DFT results

Formula & Method & Remark & W SIA migration energy along [1$\bar{1}$0] [eV] & W SIA migration energy along [11$\bar{4}$] [eV] \\
\hline
W self-diffusion along the Σ9 (221)[1-10] symmetric tilt grain boundary in bcc W & RPBE & the same calculation in r2SCAN missed its lab check; may depend on the cell's width & 2.19 & 2.19 \\